DFT results

fluorite-type BaCl$_{2}$, uniaxial strain ε = +1% along [001] by GLLB-SC → directional harmonic mean hole mass ⟨1/m$_{h}$*⟩⁻¹ 1.323 m_e